First-principles data

r2SCAN gives the point defect Sb_Se in zinc selenide (remark: this charge state isn't settled) a minimum Sb–Zn interatomic distance in charge state +1 of 2.58 Å and an off-center distance of the Sb dopant, charge state +1 of 0.03 Å.